Task: estimate the r2SCAN on HSE06 geometries result for Li substituting for Ga in hexagonal gallium nitride (charge +1, spin 3/2, about Cs symmetry, nucleus: Ga with 4 N at 1.93 to 1.95 Å, 1.95 Å from the atom with the most spin, mean of 2 alike) (remark: a lower, rearranged state exists; the ground state is unsure).
Answer: quadrupole coupling eQVzz/h of ⁶⁹Ga 10.9 MHz and net spin on the atom (in its Voronoi cell) -0.006 electrons